Calculated properties

α-cristobalite SiO₂(101) with 4.9 Q³ silanols/nm², C atom (in a molecule with no bond to the surface; bonded to 3 H and O; one of 3 alike) of intact adsorbed Si(nPr)(OMe)3, coverage = 0.61/nm2
functional: HSE06 ΔSCF on r2SCAN+rVV10 geometries
remark: its lab check passed, but had no case like this
binding energy Eb of the carbon 1s level with respect to the vacuum level of the surface without adsorbates (calibrated to one measured line): 292.49 eV

Co(0001) (clean surface), C atom (bonded to H, 2 C and Mo; C-C 1.40 to 1.42 Å, C-Mo 2.35 Å; one of 6 alike) of intact adsorbed Mo(C6H6)2, coverage = 1.19/nm2
functional: r2SCAN ΔSCF on r2SCAN+rVV10 geometries
remark: its lab check passed, but had no case like this; partly dissociated, with a bond stretched by over 18%
C 1s binding energy (referenced to the Fermi level, calibrated to one measured line): 284.71 eV

bare monoclinic HfO2(-111), C atom (bonded to N and 3 C; one of 2 alike) of intact adsorbed SiH2(NHtBu)2, coverage 0.76 per nm²
functional: PBEsol ΔSCF on r2SCAN+rVV10 geometries
remark: its lab check passed, but had no case like this; at best metastable, as a reacted form is lower
binding energy Eb of the carbon 1s level with respect to the vacuum level of the surface without adsorbates (calibrated to one measured line): 291.28 eV

Al(111) (clean surface), C atom (in C6H7; bonded to 3 H and C) of reacted Pt(MeCp)Me3 (split into C3H9Pt (on Al) and C6H7 (on Al)), coverage = 0.91/nm2
functional: PBEsol ΔSCF on r2SCAN+rVV10 geometries
remark: its lab check passed, but had no case like this; other products may be lower; the hole is probably overscreened in this small cell; a charge-transfer final state, so the main line may lie higher
C 1s binding energy (referenced to the Fermi level, calibrated to one measured line): 285.52 eV

bare β-Si₃N₄ (0001) surface, C atom (bonded to 2 F and C, and to Si of the surface) of intact adsorbed hexafluorobutadiene, coverage = 0.67/nm2
functional: r2SCAN ΔSCF on r2SCAN+rVV10 geometries
remark: its lab check passed, but had no case like this; the surface is metastable, as it has a lower form; at best metastable, as a reacted form is lower
binding energy Eb of the carbon 1s level with respect to the vacuum level of the surface without adsorbates (calibrated to one measured line): 294.21 eV